Simulation summary

Nb2Ta2VAl [C2/m] | DFT (r2SCAN) | computed energy band gap 0.00 eV
Nb₂CSTe [P3m1, No. 156], Sb-on-Te substitution, 1/7 substitution | r²SCAN+D3(BJ) | cell parameter a 3.328 Å | c-axis length 9.138 Å | mean dopant–neighbour distance over the 3 closest atoms 2.941 Å | relative change in mean atomic volume 0.205 %
Ba6Pt2PdAu [R3], Ni substituting for Pt (site 1 of 2), 1 in 6 | optPBE-vdW | D(E) averaged from about 0.4 eV below to about 0.4 eV above E_F 0.628 states/eV per atom
Ga₄Al₂P₃As₃ [P4̄m2, No. 115] | DFT-LDA (remark: doubtful: it includes the strain energy of another functional's geometry) | formation enthalpy -0.43 eV atom⁻¹
Be₃ZnO₄ [I4̄2m, No. 121], Hg-on-Zn substitution, 1/4 substitution | DFT (r2SCAN) | cell parameter a 4.081 Å | c-axis length 7.870 Å | mean dopant–neighbour distance over the 4 closest atoms 2.109 Å | relative change in mean atomic volume 3.403 %
MnP-type PtSi, In-on-Pt substitution, 1/16 substitution | rVV10 (remark: doubtful: it includes the strain energy of another functional's geometry) | substitutional energy 3.25 eV
Sc₃Ir₂Zn [P4/mmm, No. 123], neutral Ir-on-Zn antisite defect, 24-atom supercell, referenced to the pure elements | PET-MAD-S 1.6 (machine-learned potential) | ΔE_f -1.40 eV
Ti₄RuPd [P4/mmm, No. 123], (101) surface, film thickness 11.7 Å | DFT (PBEsol) | surface energy γ 2.43 J/m²
GaAlS₂Se [Cm, No. 8], (010) surface, film thickness 11.2 Å | DFT (r2SCAN) | computed energy band gap 2.34 eV
Rh₅NiIn₆ [P2/m, No. 10], neutral vacant Rh site (site 2 of 3), periodic cell with 24 atoms | optB88-vdW | D(E) averaged from about 0.4 eV below to about 0.4 eV above E_F 0.472 states/eV per atom
MgGeP₂ [I4̄2d, No. 122], Mn-on-Ge substitution, 1/8 substitution | MACE-MPA-0+D3(BJ) (machine-learned potential) | substitutional energy 0.67 eV
Ba3Ag4Sn2 [C2/m] | PET-OMat-S (machine-learned potential) | atomic volume 32.5 Å³/atom
CoGaGe [Pnma] | HISS | D(E) averaged from about 0.4 eV below to about 0.4 eV above E_F 0.402 states/eV per atom
HfSn₃S₄Se₄ [Cm, No. 8], atomically thin sheet, 1 ML | DFT-LDA (remark: doubtful) | conduction band minimum below the vacuum level 6.07 eV
Be₇FeCu₈ [Fd3̄m, No. 227], dopants far apart | PBEsol+DMFT | highest long-lived on-site d-electron moment in the paramagnetic (PM) phase 1.656 μ_B | maximum short-time (τ = 0) d-shell moment 2.163 μ_B
Ir3Rh [P4/mmm], Ni substituting for Ir (next to 12 Ir), 1 in 24 | BEEF-vdW | D(E) averaged from about 0.4 eV below to about 0.4 eV above E_F 1.113 states/eV per atom
MgScTaO₅ [Amm2, No. 38], N-on-O substitution (site 2 of 6), 1/30 substitution | DFT (r2SCAN) | substitutional energy 5.30 eV
YAl [Cmcm, No. 63], (001) surface, film thickness 11.0 Å | MACE-MPA-0 (machine-learned potential) | surface energy γ 1.15 J/m²
CaPt₆B₂ [P3̄1m, No. 162], neutral interstitial Ca, 27-atom supercell, referenced to the pure elements | rMS-RPBEl (remark: doubtful: it includes the strain energy of another functional's geometry) | ΔE_f -2.52 eV
Al₃B₂P₃As₂ [R3m, No. 160], neutral vacant Al site (next to 4 P), 70-atom supercell, referenced to the pure elements | DFT (r2SCAN) (remark: doubtful) | ΔE_f 3.93 eV
Mg₃Pd₄Sb [R3̄m, No. 166], neutral vacant Mg site (8-fold site), periodic cell with 32 atoms | HSE03 | D(E) averaged from about 0.4 eV below to about 0.4 eV above E_F 0.256 states/eV per atom
Zn₂SnSe₄ [P4̄2m, No. 111], neutral vacant Zn site, 28-atom supercell, referenced to the pure elements | DFT (r2SCAN) | ΔE_f 3.17 eV
TlMnSbI₆ [P312, No. 149], (112̄0) surface, film thickness 15.0 Å | DFT (r2SCAN) | surface energy γ 0.11 J/m²
B2 ScAl [Pm-3m] | DFT (r2SCAN) | atomic volume 19.2 Å³/atom